Simulation summary

compound  symmetry  system  measured  method  computed band gap [eV]
monoclinic Bi2Au2RbCs3  Pm  -  -  vdW-DF-cx  0.7
tetragonal CuPt3  I4/mmm  -  -  HSE06  0.0
C  Fd-3m  +3% shear strain between [110] and [001]  unstrained C (diamond, Fd-3m): band gap = 5.5 eV (298 K)  mBJ  4.9
Cd3ZnSe3Te  Cm  +1.5% uniaxial strain along [100], other dimensions held  -  DD-RSH-CAM  1.6
trigonal Sc2O2S  P-3m1  -3% uniaxial strain along [0001]  -  HSE06  3.5
CsNa2CuO2  I4/mmm  -  -  HSE06  3.5
monoclinic Ag4SiGeSe6  Cm  -  -  PBE0  0.9
Cs2La2SSe3  P3m1  +1.5% biaxial strain in the (0001) plane  -  HSE06  3.1